Relaxed structures from a DFT study of Cu on Ga's site at the Ga core of the Lomer edge dislocation in GaP (F-43m)

They can include metastable forms and reference structures, such as a clean host or a free molecule. Learned potentials proposed many of the starting structures, and made any amorphous part.

The defect in the dipole's cell (CuGa279P280), relaxed in r2SCAN:
560
Lattice="19.1433 -19.3605 -1.9294 19.1434 19.3605 1.9258 0 0 15.4207" pbc="T T T"
Ga 19.173 -17.306 -0.003
P 17.368 -15.871 -0.003
P 21.188 -15.926 -0.003
Ga 19.661 -11.783 -0.008
Ga 23.493 -11.81 -0.005
Ga 15.908 -11.674 -0.004
Ga 12.143 -11.506 -0.002
P 25.491 -10.457 -0.003
P 21.592 -10.392 -0.004
P 10.204 -10.253 -0.002
P 14.076 -10.262 -0.003
P 17.823 -10.344 -0.006
Ga 8.273 -6.409 -0.003
Ga 12.11 -6.414 -0.001
Ga 15.863 -6.308 -0.004
Ga 19.586 -6.223 -0.003
Ga 23.446 -6.209 -0.003
Ga 27.377 -6.125 -0.003
Ga 31.326 -6.123 -0.003
P 10.192 -5.166 0.005
P 6.438 -5.014 -0.01
P 13.942 -5.018 -0.005
P 17.649 -4.839 -0.002
P 21.462 -4.828 -0.003
P 25.351 -4.771 -0.003
P 33.35 -4.769 -0.003
P 29.351 -4.655 -0.003
Ga 8.98 -1.172 0.012
Ga 11.401 -1.173 0.015
Ga 5.315 -0.828 -0.025
Ga 15.08 -0.784 0.002
Ga 1.479 -0.716 -0.005
Ga 18.939 -0.713 -0.001
Ga 22.826 -0.67 -0.002
Ga 35.878 -0.67 -0.004
Ga 26.78 -0.576 -0.003
Ga 31.925 -0.576 -0.003
P 18.79 -18.649 1.926
Ga 21.399 -14.557 1.925
Ga 17.584 -14.511 1.925
P 23.407 -13.203 1.925
P 19.544 -13.144 1.925
P 15.836 -12.996 1.926
Ga 10.2 -8.961 1.925
Ga 14.065 -8.97 1.926
Ga 17.823 -9.003 1.924
Ga 21.596 -9.002 1.925
Ga 25.482 -9.026 1.925
Ga 29.352 -9.029 1.925
P 8.264 -7.702 1.925
P 12.138 -7.705 1.926
P 15.944 -7.627 1.924
P 19.686 -7.593 1.925
P 23.527 -7.614 1.925
P 27.415 -7.562 1.925
Ga 10.197 -3.879 1.929
Ga 6.562 -3.718 1.926
Ga 13.831 -3.712 1.927
Ga 17.459 -3.482 1.926
Ga 21.28 -3.453 1.925
Ga 25.22 -3.372 1.925
Ga 33.483 -3.371 1.925
Ga 29.352 -3.223 1.925
P 8.44 -2.43 1.927
P 11.954 -2.428 1.929
P 4.911 -2.128 1.932
P 15.49 -2.126 1.926
P 19.279 -2.065 1.926
P 23.139 -2.033 1.925
P 35.56 -2.032 1.924
P 27.15 -1.928 1.925
P 31.552 -1.927 1.925
Ga 7.855 1.827 1.921
Ga 12.547 1.84 1.929
Ga 3.892 2.008 1.927
Ga 16.525 2.015 1.927
Ga 20.386 2.058 1.926
Ga 24.173 2.117 1.926
Ga 34.529 2.118 1.924
Ga 27.701 2.573 1.925
Ga 31.002 2.573 1.925
P 10.21 2.991 1.927
P 5.992 3.332 1.927
P 14.422 3.332 1.927
P 18.371 3.44 1.926
P 22.191 3.49 1.926
P 25.757 3.769 1.925
P 32.945 3.77 1.925
P 29.351 4.119 1.925
Ga 8.271 7.419 1.927
Ga 12.151 7.425 1.929
Ga 16.066 7.557 1.926
Ga 19.901 7.587 1.926
Ga 23.647 7.688 1.925
Ga 27.41 7.853 1.924
P 10.209 8.887 1.927
P 14.07 8.91 1.927
P 17.966 8.972 1.925
P 21.736 9.022 1.925
P 25.478 9.098 1.925
Ga 23.676 13.047 1.929
Ga 19.967 13.139 1.927
Ga 16.114 13.156 1.926
P 18.093 14.535 1.925
P 21.896 14.518 1.927
Ga 19.173 -17.306 3.854
P 17.368 -15.871 3.854
P 21.188 -15.925 3.853
Ga 19.66 -11.782 3.858
Ga 23.493 -11.809 3.854
Ga 15.908 -11.674 3.855
Ga 12.142 -11.504 3.855
P 25.491 -10.457 3.853
P 21.592 -10.392 3.854
P 10.203 -10.25 3.855
P 14.076 -10.262 3.855
P 17.822 -10.343 3.856
Ga 8.287 -6.415 3.855
Ga 12.114 -6.413 3.854
Ga 15.868 -6.311 3.853
Ga 19.588 -6.223 3.853
Ga 23.446 -6.21 3.853
Ga 27.377 -6.125 3.852
Ga 31.325 -6.123 3.852
P 10.201 -5.161 3.855
P 6.454 -5.025 3.856
P 13.95 -5.023 3.853
P 17.652 -4.841 3.853
P 21.464 -4.828 3.853
P 25.351 -4.771 3.852
P 33.349 -4.769 3.852
P 29.35 -4.655 3.852
Ga 8.985 -1.19 3.855
Ga 11.407 -1.184 3.855
Ga 5.32 -0.795 3.855
Ga 15.082 -0.786 3.854
Ga 1.472 -0.717 3.855
Ga 18.94 -0.714 3.853
Ga 22.827 -0.67 3.853
Ga 35.874 -0.67 3.852
Ga 26.78 -0.576 3.853
Ga 31.922 -0.576 3.852
P 7.421 0.518 3.855
P 12.981 0.518 3.854
P 3.52 0.666 3.854
P 16.89 0.667 3.853
P 20.766 0.712 3.853
P 24.654 0.784 3.853
P 34.047 0.785 3.852
P 28.231 1.293 3.853
P 30.471 1.293 3.853
Ga 10.211 4.456 3.854
Ga 6.155 4.714 3.854
Ga 14.262 4.718 3.854
Ga 18.16 4.807 3.853
Ga 21.973 4.851 3.853
Ga 25.658 5.091 3.853
Ga 33.041 5.093 3.852
Ga 29.35 5.366 3.852
P 8.25 5.973 3.854
P 12.169 5.977 3.854
P 16.151 6.16 3.853
P 20.014 6.219 3.853
P 23.721 6.363 3.853
P 27.417 6.571 3.852
P 31.282 6.574 3.852
Ga 14.078 10.342 3.854
Ga 17.96 10.361 3.854
Ga 21.731 10.36 3.854
Ga 25.485 10.389 3.854
P 23.607 11.73 3.855
P 12.142 11.801 3.854
P 16.031 11.751 3.854
P 19.866 11.767 3.854
Ga 18.278 15.909 3.853
Ga 22.093 15.873 3.854
P 20.276 17.296 3.852
P 18.793 -18.651 5.781
Ga 21.413 -14.577 5.791
Ga 17.589 -14.515 5.784
P 19.555 -13.157 5.789
P 23.41 -13.207 5.782
P 15.841 -12.999 5.784
Ga 10.2 -8.96 5.785
Ga 14.064 -8.968 5.782
Ga 17.821 -8.999 5.783
Ga 21.596 -9.001 5.782
Ga 25.484 -9.026 5.781
Ga 29.352 -9.03 5.78
P 8.263 -7.701 5.785
P 12.137 -7.703 5.782
P 15.943 -7.625 5.783
P 19.686 -7.592 5.781
P 23.528 -7.614 5.781
P 27.416 -7.562 5.78
Ga 10.197 -3.878 5.78
Ga 6.563 -3.718 5.785
Ga 13.831 -3.712 5.781
Ga 17.459 -3.482 5.78
Ga 21.28 -3.453 5.78
Ga 25.22 -3.373 5.78
Ga 33.483 -3.371 5.78
Ga 29.352 -3.223 5.78
P 8.44 -2.43 5.784
P 11.955 -2.428 5.782
P 4.911 -2.128 5.779
P 15.49 -2.126 5.781
P 19.279 -2.065 5.781
P 23.14 -2.033 5.78
P 35.56 -2.032 5.78
P 27.15 -1.928 5.78
P 31.552 -1.927 5.78
Ga 7.855 1.827 5.788
Ga 12.547 1.84 5.779
Ga 3.891 2.008 5.781
Ga 16.525 2.015 5.78
Ga 20.386 2.058 5.781
Ga 24.173 2.117 5.781
Ga 34.529 2.118 5.78
Ga 27.701 2.574 5.78
Ga 31.002 2.574 5.78
P 10.21 2.991 5.782
P 5.992 3.333 5.781
P 14.422 3.332 5.781
P 18.371 3.44 5.781
P 22.191 3.49 5.781
P 25.757 3.769 5.781
P 32.945 3.77 5.78
P 29.351 4.12 5.78
Ga 8.271 7.419 5.781
Ga 12.151 7.425 5.779
Ga 16.065 7.556 5.781
Ga 19.9 7.586 5.781
Ga 23.647 7.687 5.781
Ga 27.411 7.852 5.781
P 10.209 8.888 5.781
P 14.069 8.91 5.78
P 17.964 8.97 5.782
P 21.736 9.019 5.781
P 25.479 9.095 5.781
Ga 23.681 13.048 5.781
Ga 19.964 13.136 5.781
Ga 16.112 13.155 5.782
P 18.091 14.535 5.781
P 21.896 14.516 5.781
Ga 19.186 -17.314 7.712
P 21.216 -15.962 7.724
P 17.378 -15.878 7.712
Ga 19.661 -11.78 7.711
Ga 23.495 -11.811 7.71
Ga 15.908 -11.672 7.71
Ga 12.143 -11.506 7.71
P 25.492 -10.458 7.708
P 21.594 -10.392 7.709
P 10.204 -10.253 7.711
P 14.076 -10.261 7.71
P 17.822 -10.342 7.71
Ga 8.273 -6.409 7.713
Ga 12.11 -6.413 7.71
Ga 15.863 -6.307 7.711
Ga 19.587 -6.222 7.709
Ga 23.446 -6.209 7.708
Ga 27.378 -6.125 7.708
Ga 31.326 -6.123 7.708
P 10.192 -5.165 7.704
P 6.438 -5.013 7.721
P 13.943 -5.018 7.712
P 17.649 -4.839 7.709
P 21.463 -4.827 7.708
P 25.351 -4.771 7.708
P 33.35 -4.769 7.708
P 29.351 -4.655 7.708
Ga 8.981 -1.171 7.698
Ga 11.401 -1.172 7.695
Ga 5.315 -0.826 7.736
Ga 15.081 -0.784 7.705
Ga 1.478 -0.716 7.714
Ga 18.939 -0.713 7.708
Ga 22.826 -0.67 7.708
Ga 35.878 -0.67 7.707
Ga 26.78 -0.576 7.708
Ga 31.925 -0.575 7.708
P 7.415 0.529 7.721
P 12.982 0.521 7.708
P 3.529 0.663 7.703
P 16.889 0.668 7.708
P 20.765 0.712 7.708
P 24.654 0.783 7.708
P 34.05 0.784 7.707
P 28.232 1.292 7.708
P 30.473 1.293 7.708
Ga 10.22 4.469 7.7
Ga 6.159 4.712 7.711
Ga 14.263 4.717 7.708
Ga 18.16 4.807 7.709
Ga 21.973 4.85 7.709
Ga 25.659 5.091 7.709
Ga 33.044 5.092 7.708
Ga 29.352 5.366 7.708
P 8.252 5.975 7.707
P 12.175 5.983 7.705
P 16.152 6.159 7.71
P 20.014 6.218 7.709
P 23.721 6.362 7.709
P 27.418 6.57 7.709
P 31.284 6.572 7.708
Ga 14.077 10.341 7.709
Ga 17.96 10.361 7.709
Ga 21.731 10.361 7.708
Ga 25.484 10.389 7.708
P 23.607 11.73 7.707
P 12.142 11.801 7.709
P 16.03 11.75 7.709
P 19.866 11.767 7.709
Ga 18.278 15.909 7.709
Ga 22.093 15.873 7.708
P 20.276 17.296 7.71
P 18.84 -18.666 9.636
Ga 21.41 -14.573 9.635
Ga 17.589 -14.514 9.636
P 19.554 -13.154 9.636
P 23.413 -13.209 9.635
P 15.84 -12.999 9.637
Ga 10.199 -8.96 9.638
Ga 14.063 -8.966 9.638
Ga 17.821 -9 9.636
Ga 21.597 -9.001 9.636
Ga 25.484 -9.026 9.635
Ga 29.353 -9.03 9.635
P 8.262 -7.701 9.639
P 12.134 -7.701 9.638
P 15.943 -7.625 9.637
P 19.686 -7.592 9.636
P 23.528 -7.613 9.635
P 27.417 -7.562 9.635
Ga 10.174 -3.891 9.63
Ga 13.825 -3.707 9.641
Ga 17.454 -3.481 9.636
Ga 21.278 -3.452 9.636
Ga 25.219 -3.372 9.635
Ga 33.488 -3.371 9.636
Ga 29.353 -3.223 9.635
P 8.423 -2.427 9.617
P 11.927 -2.432 9.62
P 15.482 -2.121 9.636
P 19.273 -2.064 9.636
P 23.137 -2.033 9.636
P 35.57 -2.034 9.635
P 27.15 -1.928 9.635
P 31.556 -1.927 9.635
Ga 7.914 1.847 9.646
Ga 12.539 1.848 9.629
Ga 3.943 1.966 9.65
Ga 16.522 2.016 9.634
Ga 20.385 2.058 9.636
Ga 24.173 2.117 9.636
Ga 34.536 2.116 9.635
Ga 27.703 2.573 9.636
Ga 31.005 2.573 9.635
P 10.231 3.015 9.627
P 6.015 3.326 9.635
P 14.42 3.331 9.638
P 18.37 3.439 9.637
P 22.191 3.489 9.637
P 25.759 3.767 9.636
P 32.949 3.768 9.636
P 29.354 4.119 9.635
Ga 8.273 7.417 9.637
Ga 12.151 7.425 9.635
Ga 16.066 7.557 9.637
Ga 19.901 7.587 9.637
Ga 23.647 7.688 9.636
Ga 27.41 7.853 9.636
P 10.209 8.887 9.637
P 14.07 8.91 9.637
P 17.966 8.972 9.638
P 21.736 9.022 9.637
P 25.478 9.098 9.637
Ga 23.676 13.047 9.633
Ga 19.967 13.139 9.636
Ga 16.113 13.155 9.637
P 18.092 14.535 9.637
P 21.896 14.519 9.635
Ga 6.521 -3.687 9.652
P 4.902 -2.04 9.709
P 21.217 -15.963 11.546
Ga 22.147 15.898 11.546
Ga 19.187 -17.314 11.56
P 17.379 -15.879 11.56
Ga 19.661 -11.781 11.561
Ga 23.495 -11.811 11.561
Ga 15.908 -11.673 11.563
Ga 12.143 -11.506 11.564
P 25.492 -10.458 11.563
P 21.594 -10.392 11.562
P 10.203 -10.253 11.565
P 14.076 -10.262 11.564
P 17.822 -10.343 11.563
Ga 8.275 -6.41 11.565
Ga 12.107 -6.41 11.565
Ga 15.864 -6.308 11.564
Ga 19.586 -6.222 11.563
Ga 23.446 -6.209 11.563
Ga 27.378 -6.125 11.563
Ga 31.327 -6.123 11.563
P 10.189 -5.157 11.565
P 6.44 -5.012 11.566
P 13.944 -5.019 11.564
P 17.649 -4.838 11.564
P 21.462 -4.827 11.563
P 25.351 -4.771 11.563
P 33.352 -4.769 11.563
P 29.352 -4.655 11.563
Ga 8.852 -1.224 11.566
Ga 11.415 -1.229 11.565
Cu 5.486 -0.764 11.565
Ga 15.067 -0.787 11.564
Ga 1.549 -0.729 11.565
Ga 18.932 -0.714 11.564
Ga 22.824 -0.67 11.563
Ga 35.901 -0.674 11.562
Ga 26.78 -0.576 11.563
Ga 31.932 -0.576 11.562
P 12.94 0.521 11.565
P 3.671 0.57 11.563
P 7.42 0.591 11.565
P 16.875 0.669 11.564
P 20.76 0.711 11.564
P 24.652 0.783 11.564
P 34.067 0.78 11.562
P 28.235 1.291 11.563
P 30.477 1.292 11.563
Ga 10.222 4.469 11.565
Ga 6.16 4.706 11.565
Ga 14.263 4.719 11.565
Ga 18.16 4.808 11.564
Ga 21.973 4.851 11.564
Ga 25.659 5.09 11.563
Ga 33.045 5.091 11.563
Ga 29.352 5.366 11.563
P 8.254 5.973 11.565
P 12.175 5.984 11.565
P 16.153 6.16 11.565
P 20.014 6.219 11.564
P 23.721 6.363 11.564
P 27.418 6.569 11.563
P 31.285 6.571 11.563
Ga 14.078 10.341 11.565
Ga 17.964 10.365 11.566
Ga 21.731 10.363 11.564
Ga 25.481 10.391 11.564
P 23.606 11.736 11.564
P 12.143 11.801 11.565
P 16.032 11.751 11.565
P 19.87 11.774 11.567
Ga 18.291 15.91 11.564
P 20.295 17.29 11.564
P 4.902 -2.04 13.421
P 18.794 -18.651 13.491
Ga 21.413 -14.579 13.479
Ga 17.589 -14.516 13.488
P 19.556 -13.158 13.482
P 23.41 -13.208 13.488
P 15.841 -13 13.489
Ga 10.199 -8.961 13.491
Ga 14.063 -8.967 13.49
Ga 17.821 -9 13.489
Ga 21.596 -9.001 13.489
Ga 25.484 -9.026 13.49
Ga 29.353 -9.03 13.491
P 8.262 -7.701 13.492
P 12.134 -7.702 13.49
P 15.943 -7.625 13.49
P 19.686 -7.592 13.49
P 23.527 -7.614 13.49
P 27.416 -7.562 13.49
Ga 10.173 -3.892 13.5
Ga 6.519 -3.688 13.481
Ga 13.825 -3.706 13.487
Ga 17.454 -3.482 13.491
Ga 21.277 -3.452 13.491
Ga 25.219 -3.372 13.49
Ga 33.489 -3.37 13.49
Ga 29.353 -3.223 13.49
P 8.422 -2.428 13.514
P 11.925 -2.432 13.511
P 15.481 -2.121 13.492
P 19.273 -2.064 13.491
P 23.137 -2.033 13.491
P 35.57 -2.033 13.49
P 27.149 -1.928 13.491
P 31.556 -1.927 13.49
Ga 7.915 1.847 13.485
Ga 12.539 1.848 13.5
Ga 3.944 1.964 13.479
Ga 16.522 2.016 13.493
Ga 20.385 2.058 13.491
Ga 24.173 2.117 13.491
Ga 34.536 2.116 13.489
Ga 27.703 2.572 13.49
Ga 31.005 2.573 13.491
P 10.231 3.015 13.502
P 6.015 3.326 13.494
P 14.419 3.331 13.491
P 18.37 3.439 13.491
P 22.191 3.489 13.491
P 25.759 3.767 13.49
P 32.95 3.767 13.489
P 29.354 4.119 13.49
Ga 8.273 7.417 13.492
Ga 12.151 7.426 13.494
Ga 16.066 7.557 13.492
Ga 19.901 7.588 13.492
Ga 23.647 7.688 13.491
Ga 27.409 7.852 13.491
P 10.209 8.887 13.493
P 14.07 8.91 13.493
P 17.966 8.972 13.492
P 21.736 9.022 13.491
P 25.478 9.097 13.491
Ga 23.669 13.055 13.491
Ga 16.117 13.156 13.492
Ga 19.982 13.153 13.492
P 18.097 14.536 13.492
P 21.907 14.546 13.492
P 7.415 0.528 15.409
P 12.981 0.521 15.421
P 3.53 0.662 15.426
P 16.889 0.668 15.419
P 20.765 0.712 15.419
P 24.654 0.783 15.419
P 34.05 0.784 15.417
P 28.232 1.292 15.418
P 30.473 1.292 15.418
Ga 10.221 4.469 15.429
Ga 6.159 4.711 15.418
Ga 14.263 4.717 15.421
Ga 18.16 4.807 15.419
Ga 21.973 4.85 15.419
Ga 25.659 5.09 15.418
Ga 33.044 5.09 15.417
Ga 29.351 5.366 15.418
P 8.252 5.975 15.422
P 12.175 5.983 15.424
P 16.152 6.159 15.419
P 20.014 6.219 15.419
P 23.721 6.363 15.418
P 27.418 6.57 15.418
P 31.285 6.571 15.417
Ga 14.078 10.341 15.42
Ga 17.964 10.365 15.418
Ga 21.731 10.363 15.419
Ga 25.481 10.391 15.418
P 23.606 11.736 15.418
P 12.143 11.801 15.42
P 16.032 11.751 15.419
P 19.87 11.774 15.416
Ga 18.291 15.911 15.419
Ga 22.147 15.898 15.438
P 20.295 17.29 15.418
